Computed values

Compound, System, Functional, Remark, Result
a-InGaZnO (In:Ga:Zn = 10:1:1), defect-free, r2SCAN with semicore states, "such values missed their lab check, which had only other elements; a learned potential made the glass", "¹¹⁵In NMR quadrupolar coupling C_Q (mean absolute value, averaged over 7 melt-quench models) 218 MHz; mean absolute ¹¹⁵In quadrupolar coupling constant C_Q (minimum of 7 quenched samples) 208 MHz; highest per-sample mean magnitude of the ¹¹⁵In nuclear quadrupole coupling constant C_Q across 7 quenched samples 231 MHz; 1σ sample-to-sample spread in the mean absolute ¹¹⁵In quadrupolar coupling constant C_Q across 7 quenched samples 8 MHz"
a-InGaZnO (In:Ga:Zn = 5:1:3), "40 In atoms, defect-free, quenched sample 6", HSE06 on r2SCAN geometries, "such values missed their lab check, which had only other elements; a learned potential made the glass", "avg. ¹¹⁵In QCC magnitude (C_Q, all sites) 207 MHz; mean absolute value of C_Q (e²qQ/h) for ¹¹⁵In in the 20 InO5 polyhedra 229 MHz; mean absolute value of C_Q (e²qQ/h) for ¹¹⁵In in the 20 InO6 polyhedra 184 MHz"